Simulation summary

- non-polar orthorhombic (Pbcn) HfO2 with Mo on 6.25% of the cation sites and compensating vacancies on 3.12% of the cation sites, stress-free, one quasi-random Hf29Mo2O64 cell: r2SCAN+rVV10 mean Bader charge of Mo 2.89 e, mean Bader charge of Hf 2.73 e, mean Bader charge of O -1.33 e